{"formula": "cubic Sc-Hf-Ir-Co compound ScHfIrCo", "sg": "F-43m", "case": "(110) biaxial strain, ε = +1%", "xc": "PBEsol", "orbital magnetic moment μL of the most magnetic species [μB]": 0.046, "strain energy per atom [meV atom⁻¹]": 2.403, "half-trace of the in-plane stress tensor (compression negative) [GPa]": 2.513}
{"formula": "CaVIrGe2", "sg": "I-4m2", "xc": "r2SCAN", "remark": "doubtful", "orbital magnetic moment μL of the most magnetic species [μB]": 0.040}
{"formula": "quaternary Heusler CoFeCrGe", "case": "(001) biaxial strain, ε = +1.6%", "xc": "PBEsol", "orbital magnetic moment μL of the most magnetic species [μB]": -0.006, "strain energy per atom [meV atom⁻¹]": 2.337, "half-trace of the in-plane stress tensor (compression negative) [GPa]": 1.948}
{"formula": "L21 FeCo2Si", "case": "uniaxial strain ∥ [111]: -1.5%", "xc": "PBEsol", "orbital magnetic moment μL of the most magnetic species [μB]": 0.066, "strain energy per atom [meV atom⁻¹]": 2.975, "stress along the uniaxial loading direction (positive for tension) [GPa]": -5.841}
{"formula": "inverse Heusler CoFe2Ge", "case": "(110) biaxial strain, ε = +1%", "xc": "PBEsol", "orbital magnetic moment μL of the most magnetic species [μB]": 0.035, "strain energy per atom [meV atom⁻¹]": 2.708, "half-trace of the in-plane stress tensor (compression negative) [GPa]": 3.823}
{"formula": "Co2AgCu", "sg": "P4mm", "xc": "LDA", "orbital magnetic moment μL of the most magnetic species [μB]": 0.057}
{"formula": "orthorhombic scandium iron carbide (ScFeC2)", "sg": "Amm2", "case": "(001) biaxial strain, ε = +0.8%", "xc": "PBEsol", "orbital magnetic moment μL of the most magnetic species [μB]": 0.025, "strain energy per atom [meV atom⁻¹]": 1.124, "half-trace of the in-plane stress tensor (compression negative) [GPa]": 2.260}
{"formula": "Ni2Cu", "sg": "P-3m1", "case": "-0.75% biaxial strain in the (0001) plane", "xc": "PBEsol", "orbital magnetic moment μL of the most magnetic species [μB]": 0.038, "strain energy per atom [meV atom⁻¹]": 1.633, "half-trace of the in-plane stress tensor (compression negative) [GPa]": -3.370}